Ta₂WMoN₄ (space group P3m1), O replacing N (next to 6 Ta), site fraction 1/16 | r2SCAN meta-GGA | substitutional energy -1.06 eV